Calculated properties

Within rev-vdW-DF2, the band of the Ir-H stretch of IrH bonded to 9 Ir (one mode per cell) at the reacting site before the step Me* + H* → CH4 (earlier: CH4 dissociates at a bond to H) on bare iridium (111) substrate (1.0 nm² per periodic cell) (remark: such values missed their lab check in r2SCAN+rVV10) is found to have a harmonic wavenumber of 2137 cm-1. Within r2SCAN+rVV10, the reaction AlHMe2 → AlMe2* + H* (dissociative adsorption) on clean (0001) surface of Ru (in-plane supercell area 1.01 nm²) (remark: not checked against measurements) is found to have a reaction energy (from the separated reactants to the product, at the best site found) of -3.22 eV. Within DFT-r2SCAN, Hf diffusion via vacancies in Ni2Al3 (P-3m1, No. 164) (initial Hf substitution on the Ni sublattice with an Ni vacancy, most stable pair places Hf on an Al site, chemical-potential bounds set by the pure elements or zero vacancy formation energy, no other compounds considered) (remark: this method missed its lab check; may not be converged with the cell's size; an upper bound; diffusion in real samples may be far faster) is found to have an activation energy of diffusion with equilibrium vacancies (Ni-rich) of 2.81 eV and an activation energy of diffusion with equilibrium vacancies (Al-rich) of 1.21 eV. An O atom (bonded to 3 In and 1 Zn; to 4 In and 1 Zn without the defect; 3.37 Å from the defect) at an O vacancy (charge +2; the missing O was bonded to 3 In and 1 Zn; nearest metals In at 2.0 Å, Zn at 2.2 Å, In at 2.4 Å, In at 2.5 Å and In at 3.5 Å) in non-crystalline In-Zn oxide of metal composition In:Zn = 1:1 was studied in HSE06 on r2SCAN geometries (remark: such values missed their lab check; a learned potential made the glass), where its quadrupole coupling C_Q of ¹⁷O equals -2.58 MHz.